DFT results

tetragonal Ta3Nb2Rh (P4/mmm, tetragonal) by HSE06 -> theoretical band gap 0.00 eV
hexagonal RbLuS2 (P63/mmc, hexagonal) by LDA -> wavenumber of the lowest-lying optical phonon at the Brillouin zone centre (negative if imaginary) 39.35 1/cm
Ta4Au (I4/m) by HSE06 -> theoretical band gap 0.00 eV
trigonal Sc3Te2Se (P-3m1, trigonal) by HSE06 -> wavenumber of the lowest-lying optical phonon at the Brillouin zone centre (negative if imaginary) 94.24 1/cm
tetragonal K3InI4 (I4/mmm, tetragonal) by HSE06 -> theoretical band gap 2.85 eV
tetragonal RuNi2Al3 (P4/mmm, tetragonal) by sX-LDA -> density of states within about 0.2 eV of the Fermi energy 0.234 states/eV per atom
K2GaCoO4 (Pm) by HSE06 -> highest Gamma-point phonon wavenumber of the calculated cell 690.0 1/cm, max. atomic spin moment ms 1.802 μB
tetragonal K2TeBr4I2 (I4/m, tetragonal) by PBEsol -> heat of formation -1.10 eV per atom